Calculated properties

r2SCAN+rVV10 gives the (211) surface of MgIn2SnAs4 (space group I-42m) a surface energy of 0.82 J/m2.
r²SCAN gives a (01-12)-oriented surface of PbLa2O4 (space group R-3m) (remark: perhaps lowered by a distortion) a surface energy of 0.51 J/m2.
r2SCAN+rVV10 gives a (111)-oriented surface of Ti2Pt2PbSn (space group P-4m2) (remark: may be polar) a surface energy of 1.97 J/m2.
r2SCAN+rVV10 predicts that a (10-1)-oriented surface of ZnBe4Se5 (space group P21) has a surface energy of 0.63 J/m2.
r²SCAN predicts that a (021)-oriented surface of Pt5Si3 (space group Pbam) (remark: perhaps lowered by a distortion) has a surface energy of 1.21 J/m2.
r²SCAN gives a (111)-oriented surface of La4PdO7 (space group C2/m) a surface energy of 0.97 J/m2.
GGA-PBEsol gives a (01-12)-oriented surface of TiNi3Zn4 (space group R-3m) (spin-unpolarized) a surface energy of 1.55 J/m2.
r²SCAN gives a (001)-oriented surface of RhBiSb (space group P21/c) a surface energy of 0.86 J/m2.
r²SCAN predicts that a (112)-oriented surface of ThTaN3 (space group Pnma) has a surface energy of 1.54 J/m2.
r²SCAN gives a (12-32)-oriented surface of Sr3CaZrO6 (space group R-3c) a surface energy of 1.13 J/m2.
r²SCAN gives the (100) surface of B2O3 (space group Ia-3) (remark: may be polar) a surface energy of 3.30 J/m2. When B2O3 (phase not stated) is measured, the mean surface energy is 0.096 J/m² (solid).
r²SCAN predicts that a (0001)-oriented surface of Ba2CaB2N4 (space group R-3m) (remark: may be polar) has a surface energy of 0.98 J/m2.
r²SCAN predicts that a (211)-oriented surface of CrSeS (space group Imma) has a surface energy of 0.35 J/m2.
r2SCAN+rVV10 gives a (10-12)-oriented surface of Lu2ZrN2 (space group P-3m1) a surface energy of 1.55 J/m2.
r²SCAN predicts that a (111)-oriented surface of Ta3Re2C (space group P4132) has a surface energy of 3.11 J/m2.
r²SCAN predicts that a (101)-oriented surface of RhAuSn4 (space group P4/mmm) has a surface energy of 0.53 J/m2.